First-principles data

When SnSiC2 (R3m) is calculated with PET-OMAD-S (machine-learned potential) (remark: without LO-TO splitting), the highest optical phonon frequency at Γ is 790 1/cm.